Calculated properties

Compound & Space group & System & Theory & Remark & Result \\
\hline
ZrSi2 & Cmcm, no. 63 & vacancy-mediated Ga diffusion, substitutional on the Si site, bound to V_Si, lattice parameters c < a < b, chemical-potential bounds set by elemental phases or spontaneous vacancies, no competing compounds & PBEsol on r²SCAN geometries & the same calculation in r2SCAN missed its lab check; diffusion in real samples may be far faster & diffusion activation energy at the equilibrium vacancy concentration under Zr-rich conditions 1.29 eV; diffusion activation energy at the equilibrium vacancy concentration under Si-rich conditions 2.43 eV \\
pristine InP (110) facet & - & Si atom (in Cl3Si; bonded to 3 Cl, and to In of the surface) of the adsorbed product of the step Si2Cl6 → SiCl3* + SiCl3* (SiCl3 = trichlorosilyl), adsorption density 0.68 nm⁻² & r²SCAN ΔSCF on r²SCAN+rVV10 geometries & not checked against measurements; the product may have lower forms & ΔE_B(Si 2p3/2) relative to Si coordinated by 3 Cl and one Si in Si2Cl6 gas -2.24 eV; initial-state contribution to the Si 2p3/2 core-level shift relative to Si bonded to 3 Cl and Si in gas-phase Si2Cl6 -0.50 eV; Si 2p3/2 final-state shift vs. Si with 3 Cl and one Si as nearest neighbors in Si2Cl6 vapor -1.74 eV \\
α-Ga2O3 (R-3c) with 1.56 at.% of the Ga sublattice occupied by Ce (6.5×10^20 cm^-3) & - & periodic neutral impurities, r2SCAN lattice of the undoped host, spin-orbit coupling neglected & LAK on r²SCAN geometries & not checked against measurements; one dopant per cell can't show mixed charge states; dopant states pin the Fermi level, so the carrier count is an estimate & number of conduction electrons per impurity atom 0.13 \\
cubic GaAs & - & Ir substitutional on Ga (Ir_Ga), charge 0, spin 1, about Cs symmetry, nucleus: As with 1 Ir at 2.41 Å and 3 Ga at 2.46 to 2.47 Å, 2.41 Å from the atom with the most spin & HSE06 & the ground state is unsure; the isotropic part lacks core polarization; in a test radical the isotropic part was over 25% off the all-electron value & isotropic part of the ⁷⁵As hyperfine interaction 110 MHz; ⁷⁵As anisotropic HFCC (A∥ − A_iso)/2 18.1 MHz \\